## wurtzite GaN (P63mc), Li on Ga's site next to Mg on Ga's site, charge -1, spin 1, about Cs symmetry, nucleus: Ga with 4 N at 1.92 to 1.96 Å, 5.13 Å from the atom with the most spin
r²SCAN on HSE06 geometries results
remark: the isotropic part lacks core polarization; in a test radical the isotropic part was over 25% off the all-electron value
isotropic hyperfine parameter a(⁶⁹Ga): -47.9 MHz
axial hyperfine coupling constant b of ⁶⁹Ga (with A∥ = a + 2b): 1.13 MHz